{"compound": "iron carbide (010) (Pnma) contact to ferric oxide (0001) (R-3c)", "method": "r2SCAN+rVV10 with HSE06 band edges", "remark": "this method failed a lab check: a barrier's change between two metals on one substrate", "electron barrier [eV]": 1.10, "hole barrier [eV]": 2.34}
{"compound": "β-Al0.75Ga1.25O3/β-AlGaO3 on β-Ga2O3(010)", "method": "a dielectric-dependent hybrid + SOC", "remark": "this method failed a lab check: barrier for holes", "hole barrier from the first layer into the second [eV]": 0.017}